Si(001)-(2×1)-H surface, reaction SnCl4(g) + H* → SnCl3* + HCl(g) (exchange with a surface group; the two bonds swap partners) at a surface Si atom, 2.36 nm² cell; transition-state theory on HSE06-D3(BJ)//r2SCAN+rVV10 (remark: not checked against measurements; a higher saddle may lie on the way; other bonds change too); log10(rate/s⁻¹) per free site from the gas at 1 Torr, 400 °C -2.0; log10(rate/s⁻¹) per free site from the gas at 1 Torr, 600 °C -1.0; log10(rate/s⁻¹) per free site from the gas at 1 Torr, 800 °C -0.3; log10(rate/s⁻¹) per free site from the gas at 1 Torr, 1000 °C 0.2; log10 of the rate constant in s⁻¹ from the adsorbed state at 400 °C 5.4; log10 of the rate constant in s⁻¹ from the adsorbed state at 600 °C 7.1
amorphous SiO2 with 4.1 F per nm², etch step (*O)SiF3 + CHF3(g) → *OCHF2 + SiF4(g) (CHF3 breaking the last Si-O back bond; once the site has reacted with 1 HF), at the Si that starts bonded to F at 1.56, F at 1.57, F at 1.57 and O at 1.61 Å, whose 1.61 Å bond breaks, 1.45 nm² cell; transition-state theory on HSE06-D3(BJ)//r2SCAN+rVV10 (remark: r2SCAN+rVV10 missed its lab check on barriers; one patch of a glass that a learned potential made; one site of one small amorphous model; the surface is metastable, as it has a lower form); log10(r/s⁻¹) for barrier crossing per vacant site from the gas at 1 Torr and 25 °C -42.5; log10(r/s⁻¹) for barrier crossing per vacant site from the gas at 1 Torr and 250 °C -23.9; log10(r/s⁻¹) for barrier crossing per vacant site from the gas at 1 Torr and 600 °C -13.9; log10 of the rate constant in s⁻¹ for reaction from the adsorbed state at 25 °C -32.8
Si0.5Ge0.5(100)-(2×1), with one H on each dimer atom, reaction Si-H* + SiH2Cl2 → Si-SiH2Cl* + HCl (ligand exchange on a hydrogen-ended surface), 1.22 nm² cell; transition-state theory on ωB97M-V//r2SCAN+rVV10 (remark: not checked against measurements; one random arrangement of the alloy); log10(rate/s⁻¹) per free site from the gas at 1 Torr, 100 °C -21.7; log10(rate/s⁻¹) per free site from the gas at 1 Torr, 200 °C -16.7; log10(rate/s⁻¹) per free site from the gas at 1 Torr, 300 °C -13.4; log10(rate/s⁻¹) per free site from the gas at 1 Torr, 400 °C -11.0; log10 of the rate constant in s⁻¹ from the adsorbed state at 100 °C -14.8; log10 of the rate constant in s⁻¹ from the adsorbed state at 200 °C -9.0
clean silicon (001) surface with a 2×1 reconstruction, reaction AsH3(g) → AsH2* + H* (dissociative adsorption; AsH2 goes to the Si atom and H to the C atom) at the two atoms of one dimer (bare Si and bare C), 2.36 nm² cell; transition-state theory on RPBE//r2SCAN+rVV10 (remark: r2SCAN+rVV10 missed its lab check on barriers); log10(rate/s⁻¹) per free site from the gas at 1 Torr, 400 °C -0.9; log10(rate/s⁻¹) per free site from the gas at 1 Torr, 600 °C 0.0; log10(rate/s⁻¹) per free site from the gas at 1 Torr, 800 °C 0.6; log10(rate/s⁻¹) per free site from the gas at 1 Torr, 1000 °C 1.0
unpassivated Ir(111) surface, reaction MoF6 → MoF5* + F* (dissociative adsorption), 1.02 nm² cell; transition-state theory on rev-vdW-DF2//r2SCAN+rVV10 (remark: r2SCAN+rVV10 missed its lab check on barriers; a lower path may exist; other bonds change too); log10(rate/s⁻¹) per free site from the gas at 1 Torr, 100 °C 0.8; log10(rate/s⁻¹) per free site from the gas at 1 Torr, 200 °C 0.8; log10(rate/s⁻¹) per free site from the gas at 1 Torr, 300 °C 0.8; log10(rate/s⁻¹) per free site from the gas at 1 Torr, 400 °C 0.8; log10 of the rate constant in s⁻¹ from the adsorbed state at 100 °C 6.1; log10 of the rate constant in s⁻¹ from the adsorbed state at 200 °C 7.3
hydroxylated alpha-Al₂O₃ (0001) surface with 15.3 bridging OH groups per square nanometre, reaction O-H* + SiH2Cl2 → O-SiH2Cl* + HCl (first ligand exchange), 1.37 nm² cell; transition-state theory on RPBE//r2SCAN+rVV10 (remark: r2SCAN+rVV10 missed its lab check on barriers; the products lie above the transition state); log10(rate/s⁻¹) per free site from the gas at 1 Torr, 100 °C -12.7; log10(rate/s⁻¹) per free site from the gas at 1 Torr, 200 °C -10.0; log10(rate/s⁻¹) per free site from the gas at 1 Torr, 300 °C -8.2; log10(rate/s⁻¹) per free site from the gas at 1 Torr, 400 °C -6.9
W(110), with half a layer of O in threefold hollows (2×1), etch step *W + *OH + HF(g) → *W-F + H2O(g) (HF turning OH into H2O; once the site has reacted with 1 HF), 1.13 nm² cell; transition-state theory on RPBE//r2SCAN+rVV10 (remark: not checked against measurements; the products lie above the transition state); log10(rate/s⁻¹) per free site, from the gas at 1 Torr and 25 °C -2.2; log10(rate/s⁻¹) per free site, from the gas at 1 Torr and 250 °C 0.0; log10(rate/s⁻¹) per free site, from the gas at 1 Torr and 600 °C 1.3; log10 of the rate constant (s⁻¹) from the adsorbed state at 25 °C 4.2; log10 of the rate constant (s⁻¹) from the adsorbed state at 250 °C 8.1
Ge(001)-(2×1)-Cl surface, reaction SiCl2(g) + Cl* → SiCl3* (insertion in a surface bond) at a surface Ge atom, 2.56 nm² cell; transition-state theory on ωB97M-V//r2SCAN+rVV10 (remark: not checked against measurements); log10(rate/s⁻¹) per free site from the gas at 1 Torr, 300 °C 1.0; log10(rate/s⁻¹) per free site from the gas at 1 Torr, 400 °C 1.1; log10(rate/s⁻¹) per free site from the gas at 1 Torr, 500 °C 1.1; log10 of the rate constant in s⁻¹ from the adsorbed state at 300 °C 9.6; log10 of the rate constant in s⁻¹ from the adsorbed state at 400 °C 9.9; log10 of the rate constant in s⁻¹ from the adsorbed state at 500 °C 10.1